- H-passivated Ge(111), one H per top Ge, reaction Ge-H* + ZnEt2 → Ge-ZnEt* + C2H6 (ligand exchange on a hydrogen-ended surface), 1.25 nm² cell: RPBE//r2SCAN+rVV10 (remark: not checked against measurements) energy of adsorption before reaction, with negative values for bound states 0.35 eV, reaction energy from separated reactants to separated products -1.08 eV, reaction energy ΔE, separated reactants → adsorbed products (before desorption) -0.78 eV, desorption energy of the volatile product -0.30 eV
- hydroxylated α-cristobalite SiO2(101) with 4.9 single silanols per nm², reaction O-H* + Co(acac)2 → O-Co(acac)* + Hacac (first ligand exchange), 1.63 nm² cell: RPBE//r2SCAN+rVV10 (remark: not checked against measurements; a structure isn't fully relaxed) energy of adsorption before reaction, with negative values for bound states 0.53 eV, reaction energy from separated reactants to separated products 0.74 eV, energy of reaction from isolated reactants to isolated products, at the best site identified 0.39 eV, reaction energy ΔE, separated reactants → adsorbed products (before desorption) 1.01 eV
- dimer-reconstructed Si(100)-(2×1) surface with each dimer atom capped by one Cl, etch step (*Ge)(*Si)(*SiCl)SiCl + Cl(g) → (*Si)(*SiCl)SiCl2 + *Ge• (Cl• breaking the Si-Ge back bond, from the Si side; Ge in place of one of the site's Si neighbours), 1.18 nm² cell: rev-vdW-DF2//r2SCAN+rVV10 (remark: not checked against measurements; without the halogen atom's spin-orbit coupling) energy of adsorption before the reaction step (negative if bound) -0.41 eV